With r2SCAN+rVV10, we obtain for a cubic PdCu3(110)/orthorhombic Na2S5(011) junction a shortest nearest-neighbour distance across the interface of 2.21 angstrom and an interface dipole Δ of 0.182 eV.
Calculations on a bcc Na(100)/rock-salt MgO(100) junction with r2SCAN+rVV10 yield a shortest nearest-neighbour distance across the interface of 2.56 angstrom and an interface dipole Δ of 0.813 eV.
Calculations on P4/mmm TiAl(001) on Ia-3 Lu2O3(100) with r2SCAN+rVV10 yield a shortest nearest-neighbour distance across the interface of 1.96 angstrom and an interface dipole Δ of 0.410 eV.
Calculations on an orthorhombic Y3Ge4(001)/tetragonal Bi2O2Te(101) junction with r2SCAN+rVV10 yield a shortest nearest-neighbour distance across the interface of 2.06 angstrom and an interface dipole Δ of -0.635 eV.
Calculations on an α-Pt2Si(112)/trigonal SrZn2As2(10-11) junction with r2SCAN+rVV10 yield a shortest nearest-neighbour distance across the interface of 2.54 angstrom and an interface dipole Δ of 1.76 eV.
Calculations on an orthorhombic PtGe2(010)/trigonal La2O2Se(0001) junction with r2SCAN+rVV10 yield a shortest nearest-neighbour distance across the interface of 1.86 angstrom and an interface dipole Δ of 1.80 eV.
With r2SCAN+rVV10, we obtain for a rock-salt NdS(100)/rhombohedral NaYS2(0001) junction, coincidence cell 2 a shortest nearest-neighbour distance across the interface of 2.54 angstrom and an interface dipole Δ of 1.53 eV.
With r2SCAN+rVV10, we obtain for a hexagonal TlInS2(0001)/cubic Ge(100) junction a shortest nearest-neighbour distance across the interface of 2.71 angstrom and an interface dipole Δ of -1.04 eV.
With r2SCAN+rVV10, we obtain for Pnma Ru2Si(100) on F-43m GaAs(110) a shortest nearest-neighbour distance across the interface of 2.36 angstrom and an interface dipole Δ of -0.373 eV.
Calculations on a fcc Pt(100)/cubic Cu3NbSe4(110) junction, coincidence cell 4 with r2SCAN+rVV10 yield a shortest nearest-neighbour distance across the interface of 2.35 angstrom and an interface dipole Δ of 0.572 eV.
Calculations on an orthorhombic BaAg2(011)/kesterite Cu2ZnGeTe4(100) junction with r2SCAN+rVV10 yield a shortest nearest-neighbour distance across the interface of 2.65 angstrom and an interface dipole Δ of -2.33 eV.
Calculations on a cubic Ca(111)/fluorite ThO2(111) junction, coincidence cell 2 with r2SCAN+rVV10 yield a shortest nearest-neighbour distance across the interface of 2.29 angstrom and an interface dipole Δ of 1.18 eV.